Calculated properties

triclinic SrGa₂(P₂O₇)₂ (#2), (001) surface plane, top layer half a plane of Ga, then O by r²SCAN → Δz of surface Ga (positive away from the slab center) -0.66 Å